{"formula": "LaPtB", "sg": "P213", "xc": "DFT-r2SCAN", "theoretical band gap [eV]": 0.00}